LiBeSb (F-43m), (110) surface; r2SCAN+rVV10; surface energy γ 0.92 J m⁻²
As₃₄Co₁₂K₃Sn₂ (#12), H in an interstitial position; r2SCAN; H binding energy (one added atom) -1.00 eV; volume change on inserting one H atom 5.8 Å^3; net cell magnetic moment change ΔM for one added H atom 1.23 μ_B